DFT results

substitutional Ti on the Al site at the Al3Sc(111)/Ru(0001) coincidence interface, one solute atom per 0.87 nm², with Ru strained 2.7% and 2.7% to fit a 3:13 surface-cell match at 16.1° rotation | DFT (r2SCAN) (remark: not checked against measurements; an idealized interface, with no sites tried inside the Ru; the conductor would break within itself first) | E_seg,FS referenced to a substitutional solute in bulk Al3Sc, solute on the Ru fracture surface, negative if attractive -0.27 eV
calcium fluoride (CaF2) in Fm-3m, No. 225, Ag_{i} defect | hybrid DFT (HSE06) (remark: a lower state may be missing; less sure for a partly filled d or f shell; the carriers may be the host's own; a charge may not be stable; the host's gap may be too narrow; this method missed its lab check) | charge-state transition level (1+/2+) referenced to the VBM 1.55 eV | charge-state transition level (1+/2+) under the CBM 7.89 eV
reaction 3 WOF4(g) + 3/2 CH3CH(CH3)OH(g) → W(s) + 2 WF6(g) + 9/2 CO(g) + 6 H2(g) | RPBE//rev-vdW-DF2 (remark: this method missed its lab check, putting depositions too far uphill) | electronic energy of reaction 9.61 eV | Gibbs free energy of reaction at 200 °C and 1 bar partial pressure of each gas 3.27 eV | Gibbs free energy of reaction at 300 °C and 1 bar partial pressure of each gas 2.24 eV | Gibbs free energy of reaction at 400 °C and 1 bar partial pressure of each gas 1.20 eV
rock-salt TaC in Fm-3m, Nb on Ta's site next to a vacancy of Ta, in the lowest form on its migration path | DFT (PBEsol) (remark: a rival form or path lies close; not checked against measurements) | V_rel -2.5 Å3
chlorinated monoclinic HfO2(-111), with 2.3 terminal Cl and 6.9 bridging Cl per nm², recoil ejection of HfCl from the surface, kick along the outward normal to the group HfCl as a whole with ligands that it shared with its neighbours, which has 6 Hf-O, 1 Hf-Cl and 1 Cl-Hf bonds to the surface and whose Hf lies 2.88 Å below the highest atom, 1.31 nm² cell at 0 K, one trajectory after a recoil of 15.58 eV, the departing fragment being the kicked atoms with any ligands that hung on them, less any that have broken away | r²SCAN molecular dynamics (remark: may be off, as the trajectory didn't conserve energy well) | spin moment integrated in the departing fragment's atomic spheres at 15.01 fs 0.00 μB | spin moment integrated in the departing fragment's atomic spheres at 30.64 fs 0.00 μB | spin moment integrated in the departing fragment's atomic spheres at 47.69 fs 0.00 μB | spin moment integrated in the departing fragment's atomic spheres at 65.69 fs 0.00 μB | spin moment integrated in the departing fragment's atomic spheres at 86.69 fs 0.00 μB | spin moment integrated in the departing fragment's atomic spheres at 107.69 fs 0.00 μB
bare β-Si3N4(0001), etch step NF3(g) → 3 F (each on 1 Si) + N (on 1 N), with the surface's Si-N parted, and Si-N and Si-N formed (NF3 breaking its N-F bond), 1.50 nm² cell | r²SCAN+rVV10 (remark: the surface is metastable, as it has a lower form) | zero-point contribution to the adsorption energy of the reactant 0.07 eV | ZPE correction to the reaction energy (separated reactants → product) 0.05 eV
Mn substituting for Ni at the coincidence interface of NiAl(110) with bcc Ta(110), one solute atom per 0.70 nm², with Ta strained 0.1% and 0.1% to fit a 2:3 surface-cell match at 0° rotation | RPBE (remark: not checked against measurements; an idealized interface, with no sites tried inside the Ta) | minimum segregation energy over all sites, relative to a substitutional site in bulk NiAl (negative if bound) -0.44 eV
copper dialuminide (CuAl2) in I4/mcm, No. 140, randomly distributed Ta_Al substitutional defects, 6.2 defects per 100 lattice sites, i.e. 9% of the Al sublattice, static lattice, directionally averaged | PBEsol + Kubo-Greenwood | ρ_res 73.1 μΩ cm | ratio of residual resistivity ρ0 to defect content 12 μΩ cm per % of sites
wurtzite Al0.67Sc0.33N(0001) grown on Pt(111) and capped with Au(111), under short-circuit conditions, 8 cation planes thick, ordered alloy with zigzag chains of the rarer cation, fcc Pt and fcc Au strained to fit the film, abrupt single-domain model, polarized toward the top interface, at the interface that the polarization points toward | r²SCAN+rVV10 (remark: not checked against measurements) | film–electrode spacing, measured from the outermost cations to the first electrode plane 2.53 Å | out-of-plane buckling of the electrode's atomic layer adjacent to the film 0.16 Å | areal charge density σ of the nearer electrode half from Bader analysis -4.78 e/nm² | average net Bader charge of the outermost N in the film -2.22 e | height of the film's outermost N atom relative to its last cation plane -0.50 Å
Ruddlesden-Popper Sr4Ti3O10 with 2 Pb for Sr in 2 formula units, lowest arrangement found, stress-free, space group P-1, the ideal Ruddlesden-Popper cell's axes a ≤ b | PBEsol on r²SCAN+rVV10 geometries (remark: not checked against measurements) | mean Born effective charge Z*aa of Pb 3.28 e | bb component of the Born effective charge tensor averaged over Pb sites 3.21 e | mean Born effective charge Z*cc of Pb 3.69 e | mean Born effective charge Z*aa of Sr 2.53 e | bb component of the Born effective charge tensor averaged over Sr sites 2.55 e | mean Born effective charge Z*cc of Sr 2.61 e
platinum (Pt) in Fm-3m, No. 225, vacancy-assisted diffusion of substitutional Al on Pt sites, path: the lowest for long-range travel | RPBE (remark: the same calculation in PBEsol missed its lab check) | lowest eigenvalue of the saddle-point elastic dipole tensor relative to the orientation-averaged ground state (positive for lattice expansion) 1.1 eV | middle principal value of the elastic dipole difference between the transition state and the orientational average of the ground state, positive for expansion 2.0 eV | largest eigenvalue of ΔPij = Pij(saddle) − ⟨Pij(ground state)⟩ averaged over orientations (positive for lattice expansion) 7.8 eV
polar Pca2₁ ZrO2 containing Be on 3.12% of cation sites together with compensating O-site vacancies on 1.56% of O sites, (001)-oriented film at -2% biaxial strain, single Zr31BeO63 special quasirandom structure, lowest unconstrained polarization-switching path found for 32 formula units | r²SCAN+rVV10 | volume per cation site (TS) 33.08 Å3 | computed bandgap (at the transition state) 4.35 eV
beta-gallium oxide in C2/m, No. 12, nearest-neighbor Be_{Ga}–Ca_{Ga} pair, most favourable atomic arrangement for each defect charge | DD-r²SCAN (remark: the pair may not be bound; its two charges lie on unlike sites or axes; not checked against measurements) | charge-state transition level (2-/1-) referenced to the VBM 2.67 eV | pressure coefficient of ε(-1/-2) − EV 6 meV/GPa | ∂(E_CBM − ε(-1/-2))/∂P 39 meV/GPa
4H-silicon carbide in P6_3mc, No. 186, nearest-neighbor Ti_{Si}–H_{i} pair, 4H polytype, charge 0, spin 1/2, on the quasi-cubic site of Si, about Cs symmetry, nucleus: C with 3 Si at 1.83 to 1.85 Å and 1 Ti at 1.98 Å, 1.98 Å from the atom with the most spin, mean of 2 alike | r²SCAN on HSE06 geometries (remark: this charge is never the stable one) | spin density integrated over the atom's Voronoi cell -0.002 electrons
reaction 3 Cu(P(CH3)3)Cp(g) + 3/2 [Al(CH3)2Cl]2(g) → Cu3Al(s) + Al(CH3)2Cp(g) + AlCl3(g) + 2 CpH(g) + 3 P(CH3)3(g) + 2 C2H4(g) + H2(g) | optB88-vdW//rev-vdW-DF2 (remark: this method missed its lab check, putting depositions too far uphill) | electronic energy of reaction 2.55 eV | Gibbs free energy of reaction at 200 °C and 1 bar partial pressure of each gas -1.19 eV | Gibbs free energy of reaction at 300 °C and 1 bar partial pressure of each gas -1.87 eV | Gibbs free energy of reaction at 400 °C and 1 bar partial pressure of each gas -2.54 eV
the reaction MoO2Br2* → MoOBr2* + O* on Si-terminated tetragonal MoSi2(112) precovered with 5.6 I per nm², 1.24 nm² cell | harmonic transition-state theory on RPBE//rev-vdW-DF2 (remark: the surface itself rearranges; the layer rearranges into a higher form than its reference, and a lower one may exist; the barrier may be too high, as the path starts above the reactants' lowest state; the search may have missed a lower arrangement of the layer; may be too fast, as any rise to the separated fragments isn't counted; the reactant is unbound in this method, so this means little) | log10 kf(200 °C) in s⁻¹ 0.1 | log10 kf(300 °C) in s⁻¹ 2.4 | log10 kf(400 °C) in s⁻¹ 4.0
adsorbed CH3CHI on Rh(111) with preadsorbed I at 5.0 atoms/nm², slab cell with a surface area of 1.01 nm² | optB88-vdW//rev-vdW-DF2 (remark: the same calculation in rev-vdW-DF2 missed its lab check on clean surfaces) | formation energy taking CH4(g), HI(g) and H2(g) as reference states 1.22 eV
wurtzite gallium nitride, Ir_{Ga} defect, q = +2 | DFT (r2SCAN) (remark: such values missed their lab check, which had only other elements) | initial-state Ga 2p BE shift vs. the perfect crystal (avg. of 7 atoms, 3.2 Å from defect center) 0.92 eV | initial-state Ga 2p BE shift vs. the perfect crystal (avg. of 3 atoms, 3.3 Å from defect center) 0.90 eV
the gas-phase silylation RhCl(PF3)2 + SiHCl3 → Rh(SiCl3)(PF3)2 + HCl | PW6B95-D3(BJ)//ωB97X-D3(BJ) (remark: not checked against measurements) | 298 K enthalpy of the transition structure for elementary step 1 of 2 on the singlet PES relative to infinitely separated reactants -53.8 kJ/mol
V_O–Cl complex near the a-La2O3/a-SiO2 interface, at a depth of 1.8 Å in amorphous La2O3 from interface 1 | DFT (r2SCAN) (remark: one site in one model; the glass itself may hold the carrier; includes a wider rearrangement of the stack; the same calculation in HSE06 missed its lab check) | ε(+1/0) − E_VBM, a-La2O3 3.71 eV
H diffusion along the coincidence interface of Cu(111) with C-terminated 3C-SiC(-1-1-1), 13:9 surface unit cells, twist angle 13.9°, in-plane strain in SiC of -1.4% and -1.4% | DFT (PBEsol) (remark: the same calculation in r2SCAN missed its lab check; an idealized interface) | Ea along [-101], with any defect formation energy included 0.57 eV | Ea along [1-21], with any defect formation energy included 0.57 eV | activation energy in the easiest direction minus the bulk value 0.17 eV | Qgb,min − Q_bulk + E_seg -0.03 eV
nickel disilicide (NiSi2) in Fm-3m, No. 225, N bound to the Ni vacancy, Ni vacancy creation plus N insertion beside 3 Si, chemical potentials set by N2 gas and pure nickel | r²SCAN+rVV10 on rescaled r²SCAN geometries (remark: not checked against measurements) | solution energy without ZPE correction 2.71 eV | E_sol incl. r2SCAN ZPE 2.74 eV
dimerized Ge(100)-(2×1) with one terminal Ge-F bond per dimer atom, etch step (*Ge)2(*GeF)GeF + H2O(g) → (*Ge)2GeF(OH) + *GeHF (H2O breaking the Ge-Ge dimer bond), A_cell = 1.28 nm² | r²SCAN+rVV10 (remark: its k-points omit Γ, so the gap may be too wide) | highest occupied orbital energy of the initial slab on the absolute vacuum scale -7.30 eV | lowest unoccupied orbital energy of the initial slab on the absolute vacuum scale -5.94 eV
non-crystalline In–Ga–Zn oxide with [In]:[Ga]:[Zn] = 1:3:6, Zn atom (bonded to 4 O; 3.90 Å from the defect) at an O vacancy holding one H (charge +1; as H on metal; the missing O was bonded to 2 Ga and 2 Zn; nearest metals Zn at 1.8 Å, Ga at 1.9 Å, Ga at 2.4 Å, Zn at 2.4 Å and Ga at 3.5 Å) | LAK on r²SCAN geometries (remark: such values missed their lab check; a learned potential made the glass) | ⁶⁷Zn quadrupolar coupling constant C_Q -27.3 MHz